First-principles data

With PET-MAD-S 1.6 (machine-learned potential), we obtain for GaZnPdRu (F$\bar{4}$3m) a ΔE$_f$ of -0.46 eV atom⁻¹. With PET-OMat-S (machine-learned potential), we obtain for PrAsTe (Pnma) a ΔE$_f$ of -1.24 eV atom⁻¹. Calculations on α-Al$_8$Cr$_5$ with LDA (remark: doubtful: it includes the strain energy of another functional's geometry) yield a ΔE$_f$ of 0.04 eV atom⁻¹. Experimentally, it has a formation enthalpy of -197 kJ/mol (γ2). Calculations on TiNbC2 (P4/mmm) with optB88-vdW (remark: doubtful: it includes the strain energy of another functional's geometry) yield a ΔE$_f$ of -0.84 eV atom⁻¹. Calculations on InPt$_2$Np$_2$ (P4/mbm) with r2SCAN (remark: doubtful: it includes the strain energy of another functional's geometry) yield a ΔE$_f$ of -0.90 eV atom⁻¹. With PBEsol, we obtain for ZrSHCl (R3m) (remark: doubtful: it includes the strain energy of another functional's geometry) a ΔE$_f$ of -1.44 eV atom⁻¹. Calculations on Al$_3$InAs$_2$Sb$_2$ (Cmm2) with PBEsol yield a ΔE$_f$ of -0.20 eV atom⁻¹. With r2SCAN+rVV10, we obtain for PdMoTiHf (P4mm) (remark: doubtful: it includes the strain energy of another functional's geometry) a ΔE$_f$ of -0.44 eV atom⁻¹. Calculations on MgZnHg2STe3 (Amm2) with PET-MAD-S 1.6 (machine-learned potential) yield a ΔE$_f$ of -0.50 eV atom⁻¹. Calculations on GaNi$_5$FeMn (Amm2) with PET-OMat-S (machine-learned potential) yield a ΔE$_f$ of -0.14 eV atom⁻¹. With PET-OMat-S (machine-learned potential), we obtain for ordered Zr$_{0.4}$Ti$_{0.6}$N (Immm) a ΔE$_f$ of -1.74 eV atom⁻¹. With PBEsol, we obtain for CdSn3Te4 (P4/mmm) a ΔE$_f$ of -0.28 eV atom⁻¹. With MACE-MPA-0 (machine-learned potential), we obtain for Cr$_8$Mn$_3$Si$_5$ (Pm$\bar{3}$m) a ΔE$_f$ of -0.18 eV atom⁻¹. With mBEEF, we obtain for PtRaBr$_2$Cl$_4$ (C2) a ΔE$_f$ of -1.36 eV atom⁻¹. With SCAN+rVV10, we obtain for SnAuYCa (F$\bar{4}$3m) (remark: doubtful: it includes the strain energy of another functional's geometry) a ΔE$_f$ of -0.92 eV atom⁻¹. Calculations on WNb (Cmmm) with HSE06 (remark: doubtful: it includes the strain energy of another functional's geometry) yield a ΔE$_f$ of -0.04 eV atom⁻¹. With WC, we obtain for ordered Y$_2$Si$_{1.5}$Ge$_{1.5}$ (Cm) (remark: doubtful: it includes the strain energy of another functional's geometry) a ΔE$_f$ of -0.79 eV atom⁻¹. With r2SCAN, we obtain for Zn$_4$Cd$_4$Se$_7$Te (P3m1) a ΔE$_f$ of -0.73 eV atom⁻¹. Calculations on Na$_3$Ba$_3$SbBi$_2$ (P$\bar{6}$2m) with WC yield a ΔE$_f$ of -0.90 eV atom⁻¹. Calculations on Sn$_2$Rh$_2$Sr (I4/mmm) with MS-PBEl (remark: doubtful: it includes the strain energy of another functional's geometry) yield a ΔE$_f$ of -0.65 eV atom⁻¹. Calculations on Sn$_3$AuBa (I4mm) with LDA (remark: doubtful: it includes the strain energy of another functional's geometry) yield a ΔE$_f$ of -0.57 eV atom⁻¹. Calculations on KAuCl2 (#194) with r2SCAN yield a ΔE$_f$ of -1.24 eV atom⁻¹. Calculations on In$_5$AlMn$_6$Zr (P$\bar{6}$m2) with r2SCAN yield a ΔE$_f$ of -0.13 eV atom⁻¹. Calculations on Ta2Te5Se3 (Pm) with MACE-MPA-0 (machine-learned potential) yield a ΔE$_f$ of -0.37 eV atom⁻¹. With LDA, we obtain for GaInSc$_3$N$_5$ (Imm2) (remark: doubtful: it includes the strain energy of another functional's geometry) a ΔE$_f$ of -1.62 eV atom⁻¹. Calculations on Ni$_2$Fe$_2$Zr$_7$Hf$_5$ (C2) with PET-OMat-S (machine-learned potential) yield a ΔE$_f$ of -0.13 eV atom⁻¹. Calculations on Fe$_2$NbZrAsP (Pmn2$_1$) with LDA (remark: doubtful: it includes the strain energy of another functional's geometry) yield a ΔE$_f$ of -0.97 eV atom⁻¹. Calculations on Y$_4$AsTe$_3$ (I4/mmm) with PBEsol yield a ΔE$_f$ of -1.45 eV atom⁻¹. With r2SCAN+rVV10, we obtain for a sheet of PdV2S2Se4 (C2/m) (1 layer) a ΔE$_f$ of -0.62 eV atom⁻¹. With HSE06, we obtain for Al$_{18}$Ni$_3$TiTa$_2$ (C2) a ΔE$_f$ of -0.30 eV atom⁻¹. With PBEsol, we obtain for Al$_2$Ga$_2$Yb (I4/mmm) a ΔE$_f$ of -0.39 eV atom⁻¹. With PET-MAD-S 1.6 (machine-learned potential), we obtain for Si3CN4 (Pm) a ΔE$_f$ of -0.49 eV atom⁻¹.